Calculations on Ba2SrGa2As4 in C2/m (at 300 K) with r²SCAN+rVV10 yield a lattice thermal conductivity of 1.9 W/(m K), an isotopically pure lattice thermal conductivity of 1.9 W/(m K), a lattice thermal conductivity in 100 nm grains of 1.4 W/(m K), a lattice thermal diffusivity of 1.3 mm²/s, an isochoric heat capacity of 1.44 MJ/(m³ K) and a heat capacity weighted anharmonic linewidth percent of frequency of 1.8. Calculations on D022 tantalum trialuminide (at 600 K) with r2SCAN meta-GGA (remark: metallic, and in good metals electrons carry most of the heat; by r2SCAN, their part is 30 W/(m K) at 300 K; the lattice part leaves out scattering by electrons, so may be too high) yield a lattice thermal conductivity of 11 W/(m K), an isotopically pure lattice thermal conductivity of 11 W/(m K), a lattice thermal conductivity in 100 nm grains of 8.4 W/(m K), a lattice thermal diffusivity of 4.3 mm²/s, an isochoric heat capacity of 2.56 MJ/(m³ K) and a heat capacity weighted anharmonic linewidth percent of frequency of 1.6. With r2SCAN meta-GGA, we obtain for Hf7ZrO16 in #2 (at 600 K) a lattice thermal conductivity of 4.9 W/(m K), an isotopically pure lattice thermal conductivity of 4.9 W/(m K), a lattice thermal conductivity in 100 nm grains of 4.0 W/(m K), a lattice thermal diffusivity of 1.5 mm²/s, an isochoric heat capacity of 3.31 MJ/(m³ K) and a heat capacity weighted anharmonic linewidth percent of frequency of 3.2. With r²SCAN+U, we obtain for FeGaF6 in #148 (at 600 K) a lattice thermal conductivity (a) of 3.7 W/(m K), a lattice thermal conductivity (b) of 3.7 W/(m K) and a lattice thermal conductivity (c) of 5.2 W/(m K).